Calculated properties

Within HSE06, the (110) facet of tetragonal MgNi2O4 (No. 88) (terminated by a half layer of Mg over O, from the bulk band edges) is found to have an electron affinity of 4.23 eV.

Within r2SCAN, the (10-11) facet of trigonal La2Au4SnBi (No. 164) (terminated by Au over Sn and Au and, on the other side, terminated by Au over Au) is found to have a mean surface energy of 0.91 J/m² and a mean tensile surface stress averaged over directions of 1.2 N/m.

A Li_Cd center in spinel CdSc2Se4 (in the growth regime where the defect forms most readily) was studied in r²SCAN+rVV10 with HSE06 band edges, where its formation energy with Fermi level in mid gap equals 0.27 eV.

Within r2SCAN, the (101) surface of La2Mn2O3Se2 (I4/mmm) (ending in half a plane of MnO over La, from the bulk band edges) is found to have an ionization potential of 3.12 eV.